Task: estimate the HSE06-D3(BJ)//r²SCAN+rVV10 result for a neutral Mg atom on Al's site in clean (11$\bar{2}$0)-oriented AlN surface (lateral cell size 1.07 nm²) (remark: r2SCAN+rVV10 missed its lab check; a state is metallic, and so sensitive to the k-mesh; its electronic state is in doubt).
Answer: segregation energy from the fifth atomic layer to the third atomic layer (negative if favourable) -0.15 eV